Computed values

| Crystal | Symmetry | System | Method | Calculated electronic band gap [eV] | measured |
|---|---|---|---|---|---|
| ZnSiN2 | P3m1 | -1% uniaxial strain along [0001] | DFT (PBE) | 0.63 | - |
| HfSnSe3Te | Cm | +2% biaxial strain in the (100) plane | DFT-LDA | 0.00 | - |
| elemental bismuth-I | - | at 4.5 GPa | DFT-LDA | 0.00 | Bi (R-3m) at ambient pressure: smallest direct gap 0.01 eV (0 K, L-point gap of a semimetal, indirect band overlap) |
| Nb2WMoSe8 | Pmm2 | +1% biaxial strain in the (010) plane | r2SCAN+D3(BJ) | 0.00 | - |
| Ru4Ir3 | P3m1 | - | DFT (PBE) | 0.00 | - |
| Mg2ZnO3 | P-6m2 | +1.2% uniaxial strain along [1-100] | HSE06@PBE | 3.52 | - |
| Pb2SnTiO6 | Fm-3m | - | DFT (PBEsol) | 2.57 | - |
| In2Ga2SeTe3 | Fmm2 | at 4.5 GPa | DFT (PBE) | 0.00 | - |